{"formula": "orthorhombic Sc3MgAl", "sg": "#63", "xc": "DFT (r2SCAN)", "remark": "metallic, and in good metals electrons carry most of the heat", "bulk over shear modulus": 1.57, "longitudinal sound speed [km/s]": 6.48, "transverse sound speed [km/s]": 3.80, "mean sound speed [km/s]": 4.21, "Debye temperature [K]": 449, "minimum lattice thermal conductivity [W/(m K)]": 1.0}